First-principles data

| Formula | Symmetry | System | Method | Result |
|---|---|---|---|---|
| Mn2Fe | I4/mmm | (103) surface | r2SCAN | work function φ 4.3 eV |
| rhombohedral Hg3In2SSe5 | No. 146 | - | r²SCAN+rVV10 | formation energy -0.4 eV atom⁻¹ |